Calculated properties

crystal  symmetry  system  functional  remark  result
HfMg2Pd9  #123  neutral antisite Pd on the Mg sublattice, 48-atom host supercell, chemical potentials taken from the elemental phases  BEEF-vdW  doubtful: it includes the strain energy of another functional's geometry  formation energy 1.64 eV
AgAl3Cu4(11-20) surface  #156  4.1 Å slab  BEEF-vdW  -  density of states within about 0.2 eV of the Fermi level 0.430 states/eV per atom
pyrochlore O7V2Y2  -  Li substituting for vanadium, on 1 of 8 sublattice sites  DFT (r2SCAN)  -  density of states within about 0.4 eV of the Fermi level 0.150 states/eV per atom; spin polarisation near the Fermi level 87.43 %; net spin moment of the cell 4 μB; largest spin moment on one atom 0.844 μB
Au8CuIn2(0 0 1) surface  #71  17.7 Å slab  hybrid DFT (HSE06)  doubtful: it includes the strain energy of another functional's geometry  surface energy 0.81 J/m2
BaSiSr  #216  -  DFT (r2SCAN)  -  mean electron effective mass 1.15 m_e
Ta5Rh4Pd  P4/mmm  -  DFT (PBEsol)  -  formation energy -0.45 eV/atom
YFe2Ga2C  P4/mmm  neutral Ga-on-Fe antisite, 24-atom cell  MGGAC  doubtful: a missing or small moment may come from starting with too little spin, or none  density of states within about 0.4 eV of the Fermi level 0.448 states/eV per atom
Nb3VGa2C2  P3m1  (11-20) surface, 6.1 Å film  DFT (PBEsol)  -  surface energy 2.72 J/m2